aqueous [Ta(H2NSO3)(OH)4(H2O)], distorted octahedral, singlet, ligand bound by 1 sulfuryl O; ligand, in any protonation state: sulfamate
functional: ωB97M-V/SMD//B3LYP-D4 with no outer waters
HOMO energy: -10.697 eV
energy of the lowest unoccupied molecular orbital (which may be diffuse): 0.610 eV
ΔE_solv (continuum model): -173.2 kJ mol⁻¹
total dipole moment: 13.24 D

bare Mo(110) versus amorphous Si3N4 with 4.3 NH2 and 4.3 NH per nm², initial uptake of MoOF4 after the inhibitor acetylacetone (enol) (100 Pa; a layer with a one-molecule gap in each cell wherever it stays), precursor at 10 Pa
functional: transition-state theory on rev-vdW-DF2//r²SCAN+rVV10 (no better than guessing on published processes)
remark: this method missed its lab check on sticking probabilities; first steps on ideal surfaces, not a film's selectivity; one patch of a glass that a learned potential made; the slab has a lower form; this approach missed its lab check on selectivity; uptake on Mo(110) may be too high
log10 of the uptake rate ratio of Mo(110) to Si3N4 at 250 °C: 0.0
log10 of the uptake rate ratio of Mo(110) to Si3N4 at 400 °C: 0.1

rutile TiO2 supercell (8 formula units) with 1 Si substituting for Ti, (001) film, 0% biaxial strain, space group C2/m, ideal rutile axes with a ≤ b
functional: r²SCAN+rVV10
remark: not checked against measurements
unit-cell dimension a: 4.539 Å
unit-cell edge length b: 4.539 Å
lattice parameter c: 2.921 Å
volume per formula unit: 30.09 Å3
maximum deviation of the cell angles from 90°: 0.2 degrees

polar orthorhombic (space group No. 29) HfO2 with Ce on 12.5% of cation sites, the dopants arranged to fill adjacent cation planes normal to c in turn, relaxed lattice, Hf28Ce4O64 simulation cell
functional: HSE06
remark: not checked against measurements
isotropic aggregate bulk modulus, (K_V + K_R)/2: 213 GPa
Hill-averaged shear modulus: 107 GPa